Calculated properties

ScZnInO<sub>4</sub> [#160], neutral O<sub>i</sub> defect, 28-atom cell, from the pure elements
functional: optB88-vdW
remark: doubtful: it includes the strain energy of another functional's geometry
defect formation enthalpy ΔH<sub>f</sub>: 0.77 eV

Si<sub>2</sub>CGe [#160], neutral Ge<sub>C</sub> defect, under +0.5% of biaxial strain in the (0001) plane (on the ordered crystal's own axes), 28-atom cell, from the pure elements
functional: PET-OMat-S (machine-learned potential)
defect formation enthalpy ΔH<sub>f</sub>: -0.70 eV